[PBEsol + Boltzmann transport with a constant mean free path] Re7B3 (P63mc, hexagonal), r2SCAN structure (remark: not checked against measurements): Δρ_⊥/ρ_0 (orbital, averaged over three axes, Bλ = 100 T·nm) = 1.9 %, Δρ_⊥/ρ_0 (orbital, averaged over three axes, Bλ = 1000 T·nm) = 49 %, longitudinal orbital MR (three-axis average, field × mean free path = 100 T nm) = 0.73 %, longitudinal orbital MR (three-axis average, field × mean free path = 1000 T nm) = 14 %
[LAK + Boltzmann transport with a constant mean free path] LuAuIn (P-62m, hexagonal), r2SCAN structure (remark: not checked against measurements): Δρ_⊥/ρ_0 (orbital, averaged over three axes, Bλ = 100 T·nm) = 1.5 %, Δρ_⊥/ρ_0 (orbital, averaged over three axes, Bλ = 1000 T·nm) = 34 %, longitudinal orbital MR (three-axis average, field × mean free path = 100 T nm) = 0.80 %, longitudinal orbital MR (three-axis average, field × mean free path = 1000 T nm) = 13 %
[r²SCAN + Boltzmann transport with a constant mean free path] alpha-La3Al11, r2SCAN structure, axes a < b < c (remark: not checked against measurements): Δρ_⊥/ρ_0 (orbital, averaged over three axes, Bλ = 100 T·nm) = 6.7 %, Δρ_⊥/ρ_0 (orbital, averaged over three axes, Bλ = 1000 T·nm) = 110 %, longitudinal orbital MR (three-axis average, field × mean free path = 100 T nm) = 3.7 %, longitudinal orbital MR (three-axis average, field × mean free path = 1000 T nm) = 39 %
[PBEsol + Boltzmann transport with a constant mean free path] Ta5As4 (I4/m, tetragonal), r2SCAN structure (remark: not checked against measurements): Δρ_⊥/ρ_0 (orbital, averaged over three axes, Bλ = 100 T·nm) = 2.6 %, Δρ_⊥/ρ_0 (orbital, averaged over three axes, Bλ = 1000 T·nm) = 61 %, longitudinal orbital MR (three-axis average, field × mean free path = 100 T nm) = 1.8 %, longitudinal orbital MR (three-axis average, field × mean free path = 1000 T nm) = 45 %
[PBEsol + Boltzmann transport with a constant mean free path] SrRu2Ge2 (I4/mmm, tetragonal), r2SCAN structure (remark: not checked against measurements): Δρ_⊥/ρ_0 (orbital, averaged over three axes, Bλ = 100 T·nm) = 1.3 %, Δρ_⊥/ρ_0 (orbital, averaged over three axes, Bλ = 1000 T·nm) = 37 %, longitudinal orbital MR (three-axis average, field × mean free path = 100 T nm) = 0.18 %, longitudinal orbital MR (three-axis average, field × mean free path = 1000 T nm) = 5.2 %
[LAK + Boltzmann transport with a constant mean free path] Lu3TlC (Pm-3m, cubic), r2SCAN structure (remark: not checked against measurements; its Fermi surface is small, so slight doping could change this greatly): Δρ_⊥/ρ_0 (orbital, averaged over three axes, Bλ = 100 T·nm) = 7.8 %, Δρ_⊥/ρ_0 (orbital, averaged over three axes, Bλ = 1000 T·nm) = 210 %, longitudinal orbital MR (three-axis average, field × mean free path = 100 T nm) = 2.2 %, longitudinal orbital MR (three-axis average, field × mean free path = 1000 T nm) = 18 %
[r²SCAN with spin–orbit coupling + Boltzmann transport with a constant mean free path] ZrPdGe (Pnma, orthorhombic), r2SCAN structure, axes b < a < c (remark: not checked against measurements; its Fermi surface is small, so slight doping could change this greatly): Δρ_⊥/ρ_0 (orbital, averaged over three axes, Bλ = 100 T·nm) = 5.9 %, Δρ_⊥/ρ_0 (orbital, averaged over three axes, Bλ = 1000 T·nm) = 180 %, longitudinal orbital MR (three-axis average, field × mean free path = 100 T nm) = 0.78 %, longitudinal orbital MR (three-axis average, field × mean free path = 1000 T nm) = 8.7 %
[r²SCAN with spin–orbit coupling + Boltzmann transport with a constant mean free path] Y5Ge3 (P63/mcm), r2SCAN structure (remark: not checked against measurements): Δρ_⊥/ρ_0 (orbital, averaged over three axes, Bλ = 100 T·nm) = 2.0 %, Δρ_⊥/ρ_0 (orbital, averaged over three axes, Bλ = 1000 T·nm) = 41 %, longitudinal orbital MR (three-axis average, field × mean free path = 100 T nm) = 0.75 %, longitudinal orbital MR (three-axis average, field × mean free path = 1000 T nm) = 12 %
[r²SCAN + Boltzmann transport with a constant mean free path] Sc3OsC4 (C2/m), r2SCAN structure, axes b < c < a (remark: not checked against measurements): Δρ_⊥/ρ_0 (orbital, averaged over three axes, Bλ = 100 T·nm) = 2.2 %, Δρ_⊥/ρ_0 (orbital, averaged over three axes, Bλ = 1000 T·nm) = 58 %, longitudinal orbital MR (three-axis average, field × mean free path = 100 T nm) = 1.3 %, longitudinal orbital MR (three-axis average, field × mean free path = 1000 T nm) = 21 %
[r²SCAN + Boltzmann transport with a constant mean free path] AlB2-type BaGa2, r2SCAN structure (remark: not checked against measurements): Δρ_⊥/ρ_0 (orbital, averaged over three axes, Bλ = 100 T·nm) = 1.0 %, Δρ_⊥/ρ_0 (orbital, averaged over three axes, Bλ = 1000 T·nm) = 25 %, longitudinal orbital MR (three-axis average, field × mean free path = 100 T nm) = 0.24 %, longitudinal orbital MR (three-axis average, field × mean free path = 1000 T nm) = 8.7 %
[HSE06 + Boltzmann transport with a constant mean free path] CrSi2-type tantalum digermanide, r2SCAN structure (remark: not checked against measurements): Δρ_⊥/ρ_0 (orbital, averaged over three axes, Bλ = 100 T·nm) = 1.4 %, Δρ_⊥/ρ_0 (orbital, averaged over three axes, Bλ = 1000 T·nm) = 40 %, longitudinal orbital MR (three-axis average, field × mean free path = 100 T nm) = 0.58 %, longitudinal orbital MR (three-axis average, field × mean free path = 1000 T nm) = 14 %
[PBEsol + Boltzmann transport with a constant mean free path] Ca3Hg2 (P4/mbm, tetragonal), r2SCAN structure (remark: not checked against measurements): Δρ_⊥/ρ_0 (orbital, averaged over three axes, Bλ = 100 T·nm) = 4.3 %, Δρ_⊥/ρ_0 (orbital, averaged over three axes, Bλ = 1000 T·nm) = 62 %, longitudinal orbital MR (three-axis average, field × mean free path = 100 T nm) = 1.7 %, longitudinal orbital MR (three-axis average, field × mean free path = 1000 T nm) = 19 %
[r²SCAN + Boltzmann transport with a constant mean free path] CrSi2-type HfSn2, r2SCAN structure (remark: not checked against measurements): Δρ_⊥/ρ_0 (orbital, averaged over three axes, Bλ = 100 T·nm) = 1.1 %, Δρ_⊥/ρ_0 (orbital, averaged over three axes, Bλ = 1000 T·nm) = 43 %, longitudinal orbital MR (three-axis average, field × mean free path = 100 T nm) = 0.73 %, longitudinal orbital MR (three-axis average, field × mean free path = 1000 T nm) = 20 %
[HSE06 + Boltzmann transport with a constant mean free path] K2Au3 (Immm), r2SCAN structure, axes a < b < c (remark: not checked against measurements): Δρ_⊥/ρ_0 (orbital, averaged over three axes, Bλ = 100 T·nm) = 1.0 %, Δρ_⊥/ρ_0 (orbital, averaged over three axes, Bλ = 1000 T·nm) = 28 %, longitudinal orbital MR (three-axis average, field × mean free path = 100 T nm) = 0.38 %, longitudinal orbital MR (three-axis average, field × mean free path = 1000 T nm) = 8.6 %
[HSE06 + Boltzmann transport with a constant mean free path] Hf3As2 (Pnma), r2SCAN structure, axes b < c < a (remark: not checked against measurements): Δρ_⊥/ρ_0 (orbital, averaged over three axes, Bλ = 100 T·nm) = 2.5 %, Δρ_⊥/ρ_0 (orbital, averaged over three axes, Bλ = 1000 T·nm) = 49 %, longitudinal orbital MR (three-axis average, field × mean free path = 100 T nm) = 1.2 %, longitudinal orbital MR (three-axis average, field × mean free path = 1000 T nm) = 18 %
[LAK + Boltzmann transport with a constant mean free path] Ru2Al3 (I4/mmm, tetragonal), r2SCAN structure (remark: not checked against measurements): Δρ_⊥/ρ_0 (orbital, averaged over three axes, Bλ = 100 T·nm) = 0.68 %, Δρ_⊥/ρ_0 (orbital, averaged over three axes, Bλ = 1000 T·nm) = 25 %, longitudinal orbital MR (three-axis average, field × mean free path = 100 T nm) = 0.14 %, longitudinal orbital MR (three-axis average, field × mean free path = 1000 T nm) = 7.1 %
[LAK + Boltzmann transport with a constant mean free path] Ta3Ru5B2 (P4/mbm), r2SCAN structure (remark: not checked against measurements): Δρ_⊥/ρ_0 (orbital, averaged over three axes, Bλ = 100 T·nm) = 0.17 %, Δρ_⊥/ρ_0 (orbital, averaged over three axes, Bλ = 1000 T·nm) = 12 %, longitudinal orbital MR (three-axis average, field × mean free path = 100 T nm) = 0.31 %, longitudinal orbital MR (three-axis average, field × mean free path = 1000 T nm) = 26 %
[HSE06 + Boltzmann transport with a constant mean free path] ScNiSn (P-62m), r2SCAN structure (remark: not checked against measurements): Δρ_⊥/ρ_0 (orbital, averaged over three axes, Bλ = 100 T·nm) = 1.1 %, Δρ_⊥/ρ_0 (orbital, averaged over three axes, Bλ = 1000 T·nm) = 47 %, longitudinal orbital MR (three-axis average, field × mean free path = 100 T nm) = 0.58 %, longitudinal orbital MR (three-axis average, field × mean free path = 1000 T nm) = 24 %
[PBEsol + Boltzmann transport with a constant mean free path] Ti3Pt5 (Ibam, orthorhombic), r2SCAN structure, axes a < c < b (remark: not checked against measurements): Δρ_⊥/ρ_0 (orbital, averaged over three axes, Bλ = 100 T·nm) = 2.6 %, Δρ_⊥/ρ_0 (orbital, averaged over three axes, Bλ = 1000 T·nm) = 60 %, longitudinal orbital MR (three-axis average, field × mean free path = 100 T nm) = 1.3 %, longitudinal orbital MR (three-axis average, field × mean free path = 1000 T nm) = 22 %
[PBEsol + Boltzmann transport with a constant mean free path] dibarium nitride (Ba2N) (R-3m, rhombohedral), r2SCAN structure (remark: not checked against measurements; without dispersion, so weakly bound layers or chains may lie too far apart): Δρ_⊥/ρ_0 (orbital, averaged over three axes, Bλ = 100 T·nm) = 0.56 %, Δρ_⊥/ρ_0 (orbital, averaged over three axes, Bλ = 1000 T·nm) = 27 %, longitudinal orbital MR (three-axis average, field × mean free path = 100 T nm) = 0.55 %, longitudinal orbital MR (three-axis average, field × mean free path = 1000 T nm) = 21 %
[r²SCAN with spin–orbit coupling + Boltzmann transport with a constant mean free path] Sc2Ni2In (P4/mbm, tetragonal), r2SCAN structure (remark: not checked against measurements): Δρ_⊥/ρ_0 (orbital, averaged over three axes, Bλ = 100 T·nm) = 3.0 %, Δρ_⊥/ρ_0 (orbital, averaged over three axes, Bλ = 1000 T·nm) = 48 %, longitudinal orbital MR (three-axis average, field × mean free path = 100 T nm) = 0.64 %, longitudinal orbital MR (three-axis average, field × mean free path = 1000 T nm) = 7.7 %
[LAK + Boltzmann transport with a constant mean free path] ZrPdSb (Pnma), r2SCAN structure, axes b < a < c (remark: not checked against measurements): Δρ_⊥/ρ_0 (orbital, averaged over three axes, Bλ = 100 T·nm) = 3.2 %, Δρ_⊥/ρ_0 (orbital, averaged over three axes, Bλ = 1000 T·nm) = 68 %, longitudinal orbital MR (three-axis average, field × mean free path = 100 T nm) = 1.6 %, longitudinal orbital MR (three-axis average, field × mean free path = 1000 T nm) = 33 %
[r²SCAN + Boltzmann transport with a constant mean free path] BaPb (Cmcm, orthorhombic), r2SCAN structure, axes c < a < b (remark: not checked against measurements): Δρ_⊥/ρ_0 (orbital, averaged over three axes, Bλ = 100 T·nm) = 1.4 %, Δρ_⊥/ρ_0 (orbital, averaged over three axes, Bλ = 1000 T·nm) = 88 %, longitudinal orbital MR (three-axis average, field × mean free path = 100 T nm) = 0.39 %, longitudinal orbital MR (three-axis average, field × mean free path = 1000 T nm) = 8.4 %
[PBEsol + Boltzmann transport with a constant mean free path] Rb2Hg7 (P-3m1, trigonal), r2SCAN structure (remark: not checked against measurements): Δρ_⊥/ρ_0 (orbital, averaged over three axes, Bλ = 100 T·nm) = 3.1 %, Δρ_⊥/ρ_0 (orbital, averaged over three axes, Bλ = 1000 T·nm) = 71 %, longitudinal orbital MR (three-axis average, field × mean free path = 100 T nm) = 1.3 %, longitudinal orbital MR (three-axis average, field × mean free path = 1000 T nm) = 22 %